{"formula": "TiLi2Al", "sg": "Fm-3m, No. 225", "xc": "RPBE", "wavenumber of the lowest-lying optical phonon at the Brillouin zone centre (negative if imaginary) [1/cm]": 231.1}
{"formula": "FeCo3Ni2", "sg": "P3m1", "xc": "PET-OMat-S (machine-learned potential)", "wavenumber of the lowest-lying optical phonon at the Brillouin zone centre (negative if imaginary) [1/cm]": 36.46}
{"formula": "TiRuPtAl", "sg": "P4mm, No. 99", "xc": "DFT (PBEsol)", "wavenumber of the lowest-lying optical phonon at the Brillouin zone centre (negative if imaginary) [1/cm]": 127.5}
{"formula": "wurtzite indium antimonide", "sg": "P6_3mc, No. 186", "xc": "DFT (PBEsol)", "wavenumber of the lowest-lying optical phonon at the Brillouin zone centre (negative if imaginary) [1/cm]": 26.95}
{"formula": "ordered AlP0.5As0.5", "sg": "P3m1, No. 156", "case": "-2.4% axial strain in the [0001] direction", "xc": "DFT (PBEsol)", "wavenumber of the lowest-lying optical phonon at the Brillouin zone centre (negative if imaginary) [1/cm]": 77.70, "orientationally averaged electronic relative permittivity ε_r,∞": 8.943}
{"formula": "LuAP", "sg": "R32, No. 155", "case": "same cell size and shape as ScAlO3", "xc": "r2SCAN meta-GGA", "wavenumber of the lowest-lying optical phonon at the Brillouin zone centre (negative if imaginary) [1/cm]": 140.1}
{"formula": "MgGa2C2", "sg": "P-6m2, No. 187", "xc": "PET-OMat-S (machine-learned potential)", "wavenumber of the lowest-lying optical phonon at the Brillouin zone centre (negative if imaginary) [1/cm]": -63.18}
{"formula": "ordered K1.5Rb1.5Bi", "sg": "P-6m2, No. 187", "xc": "MACE-MPA-0 (machine-learned potential)", "wavenumber of the lowest-lying optical phonon at the Brillouin zone centre (negative if imaginary) [1/cm]": 22.98}
{"formula": "KNaTa2O6", "sg": "P4/mmm", "xc": "r2SCAN meta-GGA", "wavenumber of the lowest-lying optical phonon at the Brillouin zone centre (negative if imaginary) [1/cm]": -54.36}
{"formula": "gallium phosphide", "case": "+1% axial strain in the [110] direction", "xc": "DFT-LDA", "wavenumber of the lowest-lying optical phonon at the Brillouin zone centre (negative if imaginary) [1/cm]": 364.2}
{"formula": "Janus SnSSe", "xc": "PBE+D3(BJ)", "wavenumber of the lowest-lying optical phonon at the Brillouin zone centre (negative if imaginary) [1/cm]": 143.0}
{"formula": "Mn2FePtNi4", "sg": "Pmm2, No. 25", "xc": "PET-OMat-S (machine-learned potential)", "wavenumber of the lowest-lying optical phonon at the Brillouin zone centre (negative if imaginary) [1/cm]": 115.2}
{"formula": "WAs", "sg": "I4_1md, No. 109", "xc": "DFT-LDA", "wavenumber of the lowest-lying optical phonon at the Brillouin zone centre (negative if imaginary) [1/cm]": 104.1}
{"formula": "CaF2", "sg": "Fm-3m", "xc": "r2SCAN meta-GGA", "wavenumber of the lowest-lying optical phonon at the Brillouin zone centre (negative if imaginary) [1/cm]": 260.9, "orientationally averaged electronic relative permittivity ε_r,∞": 2.192, "experiment": "electronic permittivity 2.056 (at visible frequencies)"}
{"formula": "YScAlN3", "sg": "P3m1, No. 156", "xc": "r2SCAN+D3(BJ)", "wavenumber of the lowest-lying optical phonon at the Brillouin zone centre (negative if imaginary) [1/cm]": 149.4, "orientationally averaged electronic relative permittivity ε_r,∞": 8.084, "static refractive index n(0) averaged over directions": 2.843}
{"formula": "SnSi2Ge3", "sg": "Imm2, No. 44", "case": "under biaxial strain of -2.4% in the (001) plane", "xc": "GFN1-xTB (tight binding)", "wavenumber of the lowest-lying optical phonon at the Brillouin zone centre (negative if imaginary) [1/cm]": 46.42}
{"formula": "K3TaNb2O9", "sg": "P4/mmm, No. 123", "xc": "SevenNet-0 (machine-learned potential)", "wavenumber of the lowest-lying optical phonon at the Brillouin zone centre (negative if imaginary) [1/cm]": -192.2}
{"formula": "anti-CdI2-type dititanium oxide", "case": "under biaxial strain of -3% in the (0001) plane", "xc": "GFN1-xTB (tight binding)", "wavenumber of the lowest-lying optical phonon at the Brillouin zone centre (negative if imaginary) [1/cm]": 152.7}
{"formula": "TiMoCN", "sg": "Cm, No. 8", "xc": "SevenNet-0 (machine-learned potential)", "wavenumber of the lowest-lying optical phonon at the Brillouin zone centre (negative if imaginary) [1/cm]": 56.79}
{"formula": "copper indium diselenide", "sg": "P-4m2, No. 115", "xc": "DFT (PBEsol)", "wavenumber of the lowest-lying optical phonon at the Brillouin zone centre (negative if imaginary) [1/cm]": 50.49}
{"formula": "Zr2TaCo3", "sg": "Cm, No. 8", "xc": "EAM (force field)", "remark": "doubtful: it relaxed to a cell whose proportions differ from the given one's by over 8%", "wavenumber of the lowest-lying optical phonon at the Brillouin zone centre (negative if imaginary) [1/cm]": 45.48}
{"formula": "GeSe", "case": "sheet", "xc": "PW91", "wavenumber of the lowest-lying optical phonon at the Brillouin zone centre (negative if imaginary) [1/cm]": 67.38}
{"formula": "TiSiC2", "sg": "P3m1, No. 156", "xc": "r2SCAN meta-GGA", "wavenumber of the lowest-lying optical phonon at the Brillouin zone centre (negative if imaginary) [1/cm]": 206.3}
{"formula": "TiSi3C4", "sg": "P3m1, No. 156", "xc": "MACE-MPA-0 (machine-learned potential)", "wavenumber of the lowest-lying optical phonon at the Brillouin zone centre (negative if imaginary) [1/cm]": 133.4}
{"formula": "naquite (iron monosilicide)", "case": "-3% axial strain in the [001] direction", "xc": "DFT (PBE)", "wavenumber of the lowest-lying optical phonon at the Brillouin zone centre (negative if imaginary) [1/cm]": 205.3}
{"formula": "β-molybdenum disilicide", "case": "+2.4% axial strain in the [1-100] direction", "xc": "DFT (PBEsol)", "wavenumber of the lowest-lying optical phonon at the Brillouin zone centre (negative if imaginary) [1/cm]": 191.3}
{"formula": "Be3CS", "sg": "P3m1, No. 156", "xc": "PBE+D3(BJ)", "wavenumber of the lowest-lying optical phonon at the Brillouin zone centre (negative if imaginary) [1/cm]": 132.2, "orientationally averaged electronic relative permittivity ε_r,∞": 8.531}
{"formula": "NiCu2Al3", "sg": "P-3m1, No. 164", "xc": "DFT (PBE)", "wavenumber of the lowest-lying optical phonon at the Brillouin zone centre (negative if imaginary) [1/cm]": 106.6}
{"formula": "cesium hexabromoplatinate", "sg": "Fm-3m, No. 225", "case": "same cell size and shape as Cs2PtCl6", "xc": "DFT (PBEsol)", "wavenumber of the lowest-lying optical phonon at the Brillouin zone centre (negative if imaginary) [1/cm]": 52.12, "refractive index difference n_e − n_o": 0.000}
{"formula": "CaC2-type barium peroxide", "case": "+1.6% biaxial strain in (100), no Poisson relaxation", "xc": "DFT (PBEsol)", "wavenumber of the lowest-lying optical phonon at the Brillouin zone centre (negative if imaginary) [1/cm]": 135.4, "orientationally averaged electronic relative permittivity ε_r,∞": 3.622, "static refractive index n(0) averaged over directions": 1.903, "experiment": "unstrained BaO2 (I4/mmm): refractive index 1.775 (at 589 nm, middle principal value)"}
{"formula": "Sr3TiO5", "sg": "I4/mcm, No. 140", "xc": "rigid-ion Morse (force field)", "wavenumber of the lowest-lying optical phonon at the Brillouin zone centre (negative if imaginary) [1/cm]": -62.02}
{"formula": "InGaAsBi", "sg": "Pmm2, No. 25", "xc": "DFT (PBEsol)", "wavenumber of the lowest-lying optical phonon at the Brillouin zone centre (negative if imaginary) [1/cm]": 29.11}